First-principles data

Formula; Symmetry; System; Functional; Remark; Result
BeGePAs; I212121, #24; -; hybrid DFT (HSE06); -; "D_calc 4.205 g/cm^3; avg. NN distance rNN 2.237 Å; length of lattice vector a 5.277 Å; lattice constant b 5.289 Å; length of lattice vector c 10.61 Å; average distance d_avg from Ge to the 4 nearest atoms 2.378 Å"
Mo2N; R-3m; at 4 GPa; DFT (r2SCAN); without LO-TO splitting; highest-frequency Γ mode without LO–TO splitting 638 cm⁻¹
TiPdAl; P-62m, #189; -; MACE-MPA-0 (machine-learned potential); without LO-TO splitting; highest-frequency Γ mode without LO–TO splitting 309 cm⁻¹
ordered Ga0.25Al0.75P0.25As0.75; Cm, #8; -; DFT (PBEsol); -; volume per atom 22.2 A^3/atom